Crystal, Symmetry, Case, Method, Remark, Result
ThPbI6, P-31c, -, r²SCAN+rVV10, -, mean atomic volume 44.4 Å^3/atom
tetragonal TiPdNiAu (1 0 0), No. 119, film 5.8 angstroms in thickness, PET-OMat-S (machine-learned potential), -, surface energy γ 1.85 J/m²
LaGa4Al, Cmcm, "(110) surface, 8.6 Å film", DFT (PBEsol), -, work function φ 3.37 eV
tetragonal LaN2, No. 139, "neutral La_i center, 24-atom supercell", DFT (r2SCAN), -, mean density of states in a window of roughly ±0.4 eV centred on EF 0.452 states/eV per atom
tetragonal LaPd2Al4Si, No. 129, "Cu_Si center, 1/4 substitution", DFT (r2SCAN), -, mean density of states in a window of roughly ±0.4 eV centred on EF 0.380 states/eV per atom
Mg2PdAl, P63/mmc, "(0001) surface, 8.6 Å film", DFT (r2SCAN), -, surface energy γ 0.83 J/m²
tetragonal CaRu4Sn6 (0 0 1), No. 121, film 14.7 angstroms in thickness, DFT (LDA), doubtful: it includes the strain energy of another functional's geometry, surface energy γ 1.66 J/m²
rhombohedral Zr2Al2Si2C5, No. 166, "Ga_Al center, 25% Ga substitution", AM05, -, mean density of states in a window of roughly ±0.4 eV centred on EF 0.135 states/eV per atom